DFT results

Crystal  Space group  Case  Functional  Computed band-gap energy [eV]
Ti2InP  P63/mmc  -  hybrid DFT (HSE06)  0.00
AuZnAl4  I41/amd  -  HISS  0.00
GeBiTe2Se  C2  -  r2SCAN+D3(BJ)  0.54
In4Al3P6Sb  Cm  strained +4.5% in shear between [001] and [010]  DD-RSH-CAM  1.71
Ta2VC3  P4/nmm  same cell size and shape as Ta2NbC3  BEEF-vdW  0.00
Ti2RuSi2  Immm  +0.8% (001) biaxial strain  TM  0.00
Al3P2Sb  I-4m2  uniaxial [001] strain of +1%  SCAN0  2.35
Ni4Mg3In5  P-43m  -  HISS  0.00
TaNb2Au3  P4/mmm  same cell size and shape as TaNb2Rh3  hybrid DFT (HSE06)  0.00
ordered InP0.75As0.25  R-3m  -  HSE12s  0.00
Sc3Al3P2O6  C2/m  -  EV93  1.52
Ca3Mg3Ga2  P-62m  -  hybrid DFT (HSE06)  0.00